Calculated properties

| Crystal | System | Method | Remark | Energy relative to the rutile phase [meV per formula unit] |
|---|---|---|---|---|
| 16-formula-unit anatase TiO2 cell containing 1 substitutional Dy_Ti and 1 interstitial H_i | minimum-energy configuration among those examined, at zero applied stress | HSE06 on r2SCAN+rVV10 geometries | the same calculation in r2SCAN+rVV10 missed its lab check; the rutile cell can't hold a distortion that may lower it; the frozen 4f shell biases this method; these methods wrongly put other TiO2 phases below rutile | -83.0 |
| Sr/Ta-substituted TiO2 with the α-PbO2 crystal structure (1 Ti-site Sr and 2 Ti-site Ta per 16 f.u.) | minimum-energy configuration among those examined, at zero applied stress | HSE06 on r2SCAN+rVV10 geometries | the same calculation in r2SCAN+rVV10 missed its lab check; the rutile cell can't hold a distortion that may lower it; the α-PbO2-type cell is partly reconstructed; these methods wrongly put other TiO2 phases below rutile; the α-PbO2-type cell's phonons weren't tested | -41.4 |
| anatase polymorph of TiO2 with 1 Pb and 2 Ta incorporated substitutionally at Ti sites for every 16 formula units | minimum-energy configuration among those examined, at zero applied stress | HSE06 on r2SCAN+rVV10 geometries | the same calculation in r2SCAN+rVV10 missed its lab check; the rutile cell can't hold a distortion that may lower it; these methods wrongly put other TiO2 phases below rutile | -111.2 |
| anatase TiO2 with 1 Mg for Ti and 2 Sb for Ti in 16 formula units | lowest arrangement found, stress-free | r2SCAN+rVV10 | this method missed its lab check; the rutile cell can't hold a distortion that may lower it; these methods wrongly put other TiO2 phases below rutile | 52.2 |
| In/Ta-substituted TiO2 with the α-PbO2 crystal structure (1 Ti-site In and 1 Ti-site Ta per 16 f.u.) | minimum-energy configuration among those examined, at zero applied stress | r2SCAN+rVV10 | this method missed its lab check; the rutile cell can't hold a distortion that may lower it; these methods wrongly put other TiO2 phases below rutile; the α-PbO2-type cell's phonons weren't tested | -35.5 |